First-principles data

monoclinic PdNbO4 (P2/c, No. 13) was studied in r²SCAN, where its mass density equals 6.38 g cm⁻³, its decomposition energy (negative if stable) equals 94 meV/atom and its cohesive energy per atom equals 5.45 eV per atom.
hexagonal Y4CoSi2 (P-6, No. 174) was studied in r²SCAN, where its mass density equals 4.83 g cm⁻³, its decomposition energy (negative if stable) equals 32 meV/atom, its cohesive energy per atom equals 4.96 eV per atom and its Fermi-level density of states equals 0.51 per eV per atom.